{"formula": "KAg2AsO4", "sg": "I-42m", "case": "(100) surface, 8.8 Å film", "xc": "r²SCAN+D4", "surface energy [J/m²]": 0.52}
{"formula": "hexagonal Na3Bi(0001) slab", "sg": "P63/mmc, no. 194", "case": "4.8-Å-thick slab", "xc": "MACE-MPA-0 (machine-learned potential)", "surface energy [J/m²]": 0.20}
{"formula": "Zr2Fe", "sg": "I4/mcm", "case": "(101) surface, 10.4 Å film", "xc": "r²SCAN", "surface energy [J/m²]": 1.94}
{"formula": "KAlF4", "sg": "I-4m2", "case": "(100) surface, 18.3 Å film", "xc": "SevenNet-l3i5+D3(BJ) (machine-learned potential)", "surface energy [J/m²]": 0.30}
{"formula": "CdZnO2(11-20) slab", "sg": "P3m1, no. 156", "case": "3.4-Å-thick slab", "xc": "PBE+D3(BJ)", "remark": "doubtful: it includes the strain energy of another functional's geometry", "surface energy [J/m²]": 0.95}
{"formula": "δ-WN(11-20) slab", "sg": "P-6m2, no. 187", "case": "10.0-Å-thick slab", "xc": "GGA-PBE", "surface energy [J/m²]": 1.69}
{"formula": "t-HfO2(100) slab", "case": "10.8-Å-thick slab", "xc": "MACE-MPA-0 (machine-learned potential)", "surface energy [J/m²]": 1.01}
{"formula": "LiAg2Cd(110) slab", "sg": "Fm-3m, no. 225", "case": "4.7-Å-thick slab", "xc": "revPBE+D3(BJ)", "remark": "doubtful: it includes the strain energy of another functional's geometry", "surface energy [J/m²]": 1.26}
{"formula": "Ge2BiSbTe5(010) slab", "sg": "Cm, no. 8", "case": "12.1-Å-thick slab", "xc": "PET-OMat-S (machine-learned potential)", "surface energy [J/m²]": 0.06}
{"formula": "CuPt-ordered InGaAs2", "sg": "R3m", "case": "(11-20) surface, 4.2 Å film", "xc": "PET-OMat-S+D3(BJ) (machine-learned potential)", "surface energy [J/m²]": 0.59}
{"formula": "Ca2CuO2Cl2(100) slab", "sg": "I4/mmm, no. 139", "case": "7.6-Å-thick slab", "xc": "AM05", "remark": "doubtful: it includes the strain energy of another functional's geometry", "surface energy [J/m²]": 0.75}
{"formula": "LaRhGe3(100) slab", "sg": "I4mm, no. 107", "case": "6.6-Å-thick slab", "xc": "r²SCAN", "surface energy [J/m²]": 1.03}